DFT results

compound & space group & case & method & remark & mean phonon scattering rate at 2 THz due solely to defect-induced IFC changes [ns⁻¹] & mean phonon scattering rate at 3 THz due solely to defect-induced IFC changes [ns⁻¹] & mean phonon scattering rate at 4 THz due solely to defect-induced IFC changes [ns⁻¹] & mean phonon scattering rate at 6 THz due solely to defect-induced IFC changes [ns⁻¹] & mean phonon scattering rate at 8 THz due solely to defect-induced IFC changes [ns⁻¹] & mean phonon scattering rate at 12 THz due solely to defect-induced IFC changes [ns⁻¹] \\
\hline
4H-SiC & P63mc & interstitial Fe, 4H polytype, neutral, 2 unpaired electrons, 1e20 defects/cm³ & HSE06 (partly with r2SCAN force constants) + T-matrix and Boltzmann transport & the same calculation in r2SCAN missed its lab check; leaves out scattering by the defect's spin or reorientation; from a small supercell, whose images affect the defect strongly & 0.32 & 2.4 & 18 & 88 & 130 & 130 \\